DFT results

AuCoS2 [R-3m, rhombohedral]; PET-OMat-S+D3(BJ) (machine-learned potential); shear modulus (VRH average) 41.97 GPa; aggregate Young's modulus Y (VRH) 111.5 GPa; frequency of the highest optical mode at Γ in the computed cell 426.9 cm^-1; ν_H 0.329; longitudinal sound speed in the polycrystalline material 4.506 km s⁻¹; aggregate shear-wave velocity V_S 2.275 km s⁻¹
RhPSe [P213, cubic], at 10 GPa; r2SCAN+rVV10; average volume per atom 15.5 Å³/atom
PbCdSn2Te4 [P2/m, monoclinic], -2.4% [001] uniaxial strain; r2SCAN meta-GGA; frequency of the lowest Γ-point optical mode (negative values denote imaginary frequencies) 13.93 cm^-1
Cu3In4 [R-3m, rhombohedral]; MACE-MPA-0 (machine-learned potential); formation energy from the elements 0.07 eV atom⁻¹